[BLYP] thiospinel MnCr2S4: net magnetization = 0.14 μB/atom [lab value: saturation moment per atom 0.171 μB (spinel, canted Yafet-Kittel spin structure)]
[r2SCAN0] spinel ZnCr2O4 (remark: in its own antiferromagnetic order): net magnetization = 0.00 μB/atom
[r2SCAN0] EuCdGeS4 [Ama2] (remark: in its own antiferromagnetic order): net magnetization = 0.00 μB/atom
[rVV10] Pd2TiIn [Fm-3m]: net magnetization = 0.00 μB/atom